DFT results

## Ru(cymene)(chd)(a) → Ru(cyclo[C(CH(CH$_2$)(CH$_3$))CHCHC(CH$_3$)CHCH])(chd)(a) + H(a) on the Ru(10$\bar{1}$5) facet precovered by NH at 5.9 per nm², 1.69 nm² cell, chd: 1,3-cyclohexadiene, cymene: p-cymene
rev-vdW-DF2 results
remark: this method missed its lab check on clean surfaces' barriers; the layer rearranges into a higher form than its reference, and a lower one may exist; an adsorbate's ring lies on the surface, and has nearly left its metal; an adsorbed state may be short-lived; the search may have missed a lower arrangement of the layer; a lower path, on which other bonds change too, may exist
E$_{TS}$ − E$_{IS}$, with the adsorbed reactant as initial state: 0.95 eV

## indium gallium zinc oxide (InGaZnO$_4$), struck O lattice atom, layered, Ga/Zn-ordered structure, axes b < a < c, bonded to 3 In and 1 Zn, 182-atom cell at 0 K, kicked along [-0.74 1 -0.52], 51° from pointing at a bonded neighbour, on a line that passes 0.7 Å from the Ga atom 3.8 Å ahead, one trajectory after a recoil of 17.2 eV
r2SCAN molecular dynamics results
remark: may be off, as a trajectory didn't conserve energy well
PKA displacement at t = 312.18 fs: 2.30 Å
PKA displacement at t = 469.68 fs: 2.45 Å